DFT results

[r2SCAN] intermetallic Ru2Al3 (I4/mmm, #139), Ar bound to the Ru vacancy, Ar with 9 Al and 5 Ru neighbors: shortest Ar-Al distance = 2.61 Å, shortest Ar-Ru distance = 3.12 Å, distance of Ar from the nearest ideal Ru site (a vacated one) = 0.44 Å